Calculated properties

According to RPBE at r²SCAN's lattice, N on Si's site next to N on Si's site in diamond cubic Si in Fd-3m (charge 0, D3d symmetry) has a mean N–Si distance over 3 neighbors of the other N of the defect pair in a 64-site cell with one k-point of 1.847 Å and an average N–Si bond length over 3 bonds to one of the defect's two N atoms in a 64-site supercell with one k-point of 1.847 Å. According to HSE06 at r²SCAN's lattice, a nitrogen substitutional on carbon complexed with a silicon vacancy in 4H-SiC (4H structure, net charge -1, Cs-symmetric geometry) has an interatomic distance d_N–Si from the defect N, averaged over 3 adjacent Si atoms of 1.765 Å.